| Formula | Symmetry | System | Method | Result |
|---|---|---|---|---|
| trigonal ordered Sn$_{0.5}$Ge$_{0.5}$S$_{2}$ | P-3m1 | under +2.25% shear between [11-20] and [0001] | rev-vdW-DF2 | average nearest-neighbor distance 2.511 Å; shortest center-to-vertex distance in the S coordination polyhedron 2.465 Å; maximum first-shell bond length around sulfur 2.565 Å |
| cubic LiO$_{6}$ReSr$_{2}$ | Fm-3m | in the unit cell of LiBa$_{2}$ReO$_{6}$ | PBEsol | average nearest-neighbor distance 2.105 Å; mean distance between the strontium site and the 12 closest atoms 2.855 Å |
| tetragonal Mo$_{3}$N$_{4}$Ta$_{3}$ | P4mm | under +6.75% shear between [001] and [110] | PBEsol | average nearest-neighbor distance 2.146 Å; shortest center-to-vertex distance in the Mo coordination polyhedron 2.118 Å; maximum first-shell bond length around molybdenum 2.226 Å |
| trigonal MoS$_{2}$Te$_{2}$V | P3m1 | +1.5% axial strain along [1-100] at fixed cross-section | PBE+D3(BJ) | average nearest-neighbor distance 2.487 Å; shortest center-to-vertex distance in the S coordination polyhedron 2.335 Å; maximum first-shell bond length around sulfur 2.431 Å |